Q: What does HISS give for a Rb2NiBr5(100) slab (space group I4mm) (d_slab = 18.6 Å) (remark: doubtful: it includes the strain energy of another functional's geometry)?
A: The E_surf is 0.10 J m-2.

Q: What does r²SCAN give for S substituting for As in La2PdZnAs2O2 (space group P-4m2) (1 in 8)?
A: The lattice parameter along the a axis is 4.108 Å, the cell length c is 8.918 Å, the doped-site bond distance d_avg, averaged over the 4 nearest neighbours is 2.738 Å and the volume change per atom is 0.056 %.

Q: What does r²SCAN give for a SrMgGaGe2(100) slab (space group I-4m2) (d_slab = 6.5 Å)?
A: The density of electronic states g(E) within roughly 0.2 eV on either side of the Fermi level is 0.375 states/eV per atom.

Task: estimate the PBEsol result for ordered Hf0.6Zr0.4C (space group I4/mmm).
Answer: density of electronic states g(E) within roughly 0.4 eV on either side of the Fermi level 0.152 states/eV per atom

Q: What does r²SCAN give for Pd substituting for Pt in PtNi3CuAl3 (space group P4mm) (1 in 4)?
A: The substitution energy is 0.16 eV.

Q: What does r²SCAN give for Cu-site Au in chalcopyrite CuGaSe2 (substitution level 1/10)?
A: The substitution energy is 0.85 eV.

Task: estimate the r²SCAN result for a neutral Cu vacancy defect (site 4 of 5) in ScZrCu10 (space group Pmmm) (cell size N_atoms = 24).
Answer: density of electronic states g(E) within roughly 0.4 eV on either side of the Fermi level 0.636 states/eV per atom

Q: What does r2SCAN+D4 give for a Ba3LaO4(100) slab (space group I4/mmm) (d_slab = 10.7 Å)?
A: The density of electronic states g(E) within roughly 0.2 eV on either side of the Fermi level is 0.396 states/eV per atom.

Q: What does HSE12s give for an atomically thin sheet of Be2H3BO5 (space group P1) (1L) (remark: doubtful)?
A: The EA is 0.73 eV.

Task: estimate the PBEsol result for TaNb4CN4 (space group I4mm).
Answer: cell volume per atom 10.6 Å³ per atom

Q: What does EV93 give for the (001) surface of FeAsSe (space group P21/c) (10.8 Å film) (remark: doubtful: the gap is so narrow that the bands may be crossed or inverted)?
A: The theoretical band-gap energy is 0.04 eV.
When bulk FeAsSe (arsenopyrite type, P21/c) is measured, the band gap is 0.6 eV (ceramic, thermal gap, from data at 600-900 K, resistivity versus temperature).

Q: What does PBEsol give for Be3HgTe4 (space group P-43m)?
A: The formation energy is -0.24 eV/atom.

Task: estimate the PET-MAD-S 1.6 (machine-learned potential) result for In2Al3Sb5 (space group Imm2).
Answer: compression modulus 47 GPa

Task: estimate the LDA result for a neutral Sc-on-In antisite in Sc3In2Al (space group P4/mmm) (24-atom cell).
Answer: density of electronic states g(E) within roughly 0.4 eV on either side of the Fermi level 0.854 states/eV per atom

Q: What does r²SCAN give for Y substituting for Pu in PuTe (space group Fm-3m) (1 in 16)?
A: The substitution energy is 0.42 eV.

Q: What does MS-B86bl give for Tl-site Si in Cu2TlInS4 (space group I-4) (substitution level 1/4) (remark: doubtful: it includes the strain energy of another functional's geometry)?
A: The substitution energy is -0.12 eV.